DFT results

Formula, Symmetry, Case, Functional, Remark, Midgap formation energy [eV]
InSbS3, Pnma, "S vacancy, site 4c at 0.0 0.25 0.88, in the growth that favours it most", r2SCAN+rVV10 with HSE06 band edges, further charges may be stable, 0.80